First-principles data

compound & system & theory & remark & greatest force pulling the Cl back [eV/Å] & rise of the Cl at the greatest force [Å] & angle of its flight from the normal (as the Cl comes clear) [degrees] & kinetic energy of its lateral motion (as the Cl comes clear) [eV] & kinetic energy of the slab (as the Cl comes clear) [eV] & largest displacement in the slab (as the Cl comes clear) [Å] \\
\hline
Cl/Mo(100) at a coverage of 2.5 atoms/nm² & recoil ejection of Cl from the surface, individual trajectory of chlorine recoiling perpendicularly outward from the very top of the slab, initial kinetic energy 4.989 eV, 2 Cl–Mo bonds to the surface, 0 K, 0.79 nm² cell & r2SCAN molecular dynamics & the fragment may still share charge with the slab where its flight was stopped & 2.26 & 0.60 & 0 & 0.00 & 0.05 & 0.07 \\
α-quartz SiO2(0001), initially bare and closed by siloxane bridges, with 0.7 HCl per nm² added & recoil ejection of Cl from the surface, PKA: outermost Cl with 1 Cl–Si bond to the surface, E_PKA = 6.191 eV, direction: outward normal, cell: 1.44 nm², temperature: 0 K, one trajectory & r2SCAN molecular dynamics & - & 3.60 & 0.57 & 19 & 0.05 & 0.22 & 0.53 \\